{"compound": "single Pb atom on free-standing monolayer 1H-MoSe2 with a V_MoSe6 vacancy complex (one Mo and its six Se neighbours missing)", "method": "HSE06+rVV10 on r2SCAN+rVV10 geometries", "remark": "the same calculation in r2SCAN+rVV10 missed its lab check; the empty opening is metastable", "most favourable site energy, adatom on the perfect sheet taken as zero [eV]": -5.24}